* CdI2-type zirconium(IV) selenide: optB88-vdW formation energy -1.40 eV/atom
* Au7InO4 (space group C2/m, #12), (100) biaxial strain, ε = +3%: TPSS energy relative to the unstrained cell 1.696 meV/atom, mean in-plane stress, positive in tension 0.494 GPa
* O4TiW (space group Cmmm, #65), uniaxial strain ∥ [010]: +3%, transverse dimensions constant: PET-MAD-S 1.6 (machine-learned potential) energy relative to the unstrained cell 13.33 meV/atom, uniaxial stress, positive in tension 12.58 GPa
* FHfN (space group F-43m, #216), under uniaxial strain of -1.2% in the [111] direction: GGA-PBEsol energy relative to the unstrained cell 0.724 meV/atom, uniaxial stress, positive in tension -1.694 GPa
* HfZrS3O (space group Amm2): GGA-PBE lattice constant a 3.557 Å, lattice constant b 8.698 Å, lattice constant c 7.664 Å, density 5.349 g/cm³, mean distance to the nearest neighbour 2.327 Å
* CdO6Zn5 (space group Pmm2, #25), (001) biaxial strain, ε = +1.6%: GGA-PBE mean electron effective mass 0.08 m_e
* chalcopyrite CdSb2Sn, (001) biaxial strain, ε = -0.75%: r²SCAN energy relative to the unstrained cell 0.762 meV/atom, mean in-plane stress, positive in tension -0.408 GPa
* rock-salt HfC (space group Fm-3m), +0.5% biaxial strain in the (001) plane: PW91 volume 12.7 Å³/atom
* HfPtSi (space group F-43m, #216), (110) biaxial strain, ε = +2%: PBE0@PBE calculated band gap 1.83 eV
* ClNNi2 (space group P-4m2, #115): DFT-LDA density of states within about 0.2 eV of the Fermi level 0.538 states/eV per atom, mean Fermi velocity 1.462 10⁵ m/s, elastic constant C11 219.7 GPa, elastic constant C12 37.97 GPa, elastic constant C13 124.3 GPa, elastic constant C33 315.7 GPa
* Fe3Hf2P2Si2 (space group Cmce, #64): GGA-PBE formation energy -0.75 eV/atom
* C3PbSi2 (space group P3m1, #156): PET-OMat-S (machine-learned potential) volume 13.0 Å³/atom
* rock-salt columbium carbide, P = 4.5 GPa: GGA-PBEsol (remark: without LO-TO splitting) highest zone-center phonon frequency 557 cm-1; vs experiment: NbC (Fm-3m) at ambient pressure: zone-centre TO phonon 17 THz, or 567 cm⁻¹ (zone-centre optical mode, TO and LO not distinguished)
* LaLuTa2O8 (space group P2), on the lattice of YLuTa2O8: GGA-PBEsol calculated band gap 3.88 eV
* fluorite-type PtSn2: GGA-PBE lowest optical phonon at the zone centre (negative if imaginary) 121.0 cm⁻¹
* Y2Sc3InAs6 (space group Cm): PET-OMat-S (machine-learned potential) (remark: without LO-TO splitting) highest zone-center phonon frequency 240 cm-1